Simulation summary

compound; space group; system; method; calculated energy band gap [eV]
monoclinic ZrIn₂F₆; C2/m; +2% strain along [100], no Poisson relaxation; HISS; 3.67